Simulation summary

[LAK] orthorhombic Hf₄ZrN₅ (Immm) (remark: doubtful: it includes the strain energy of another functional's geometry): formation enthalpy = -1.81 eV per atom
[GGA-PBE] cubic CoGa₂O₄ (Fd3̄m) (remark: doubtful): theoretical highest occupied to lowest unoccupied eigenvalue gap = 0.777 eV
[r²SCAN] tetragonal AlGaN₂ (P4̄m2): a = 3.138 Å, unit-cell edge length c = 8.851 Å
[GGA-PBEsol] cubic Ba₄Te₃S (Pm3̄m): mass per unit volume = 5.054 g/cm3, average nearest-neighbor distance = 3.408 Å, a = 6.817 Å, average nearest-neighbor distance around S (CN = 6) = 3.408 Å, average nearest-neighbor distance around Te (CN = 6) = 3.408 Å
[LDA] trigonal Ge₂Sn (P3̄m1), (112̄0) facet, 8.6 Å thick hydrogen-passivated film: theoretical E_gap = 0.50 eV
[rev-vdW-DF2] trigonal ScGe₂SbTe₅ (P3m1), S_Te center (next to 3 Ge and 3 Sc), 1-in-20 replacement: a = 4.192 Å, unit-cell edge length c = 17.04 Å, mean distance between the dopant and its 6 nearest neighbours = 2.971 Å, volume change per atom = -1.160 %
[LDA] FeCoPd2 (Pmmm), (110) surface, 8.7 Å film (remark: doubtful: it includes the strain energy of another functional's geometry): surface energy γ = 2.05 J m-2
[LDA] CsAuBr₃ perovskite (I4/mmm), V_Au[0] center (2-fold site), 30-atom supercell, referenced to the pure elements: E_f = 0.18 eV
[GGA-PBEsol] monoclinic GeSn₂N₄ (Pm): electron band mass = 0.14 m0
[LDA+SOC] rocksalt NaBr (Fm3̄m), (001) facet, t_film = 15.1 Å: theoretical E_g^dir = 3.686 eV [experiment: bulk NaBr (NaCl structure, Fm-3m): band gap = 7.5 eV (approximate value)]
[GGA-PBE] cubic CuRh₂O₄ (remark: doubtful: it includes the strain energy of another functional's geometry): formation enthalpy = -0.77 eV per atom
[r²SCAN] CsCl-type YCu, (110) facet, t_film = 9.7 Å: vacuum work function = 3.26 eV
[PBE+D3] rhombohedral InSbTe₃ (R3m), nanosheet, number of layers: 1 (remark: doubtful): electron affinity (EA) = 4.52 eV
[GGA-PBEsol] trigonal Ge (P3̄m1), V_Ge[0] center, 36 atoms per supercell: mean outward NN displacement Δr around the defect = -0.365 Å, max. displacement of host atoms = 0.457 Å
[GGA-PBEsol] tetragonal TiNbN₂ (I4₁/amd), Nb_Ti[0] center, 32 atoms per supercell: DOS near E_F (about ±0.4 eV) = 0.452 states/eV per atom
[AM05] ZnCl2 (I-42d), (110) surface, 10.3 Å film: ionization potential (IP) = 7.52 eV